Simulation summary

At the MACE-MPA-0 (machine-learned potential) level, Ge2TeS (space group P4/mmm) (remark: doubtful: the cell and its end members may not have kept one structure) shows an energy of mixing from GeS and GeTe in the Fm-3m structure of 66.85 meV/atom.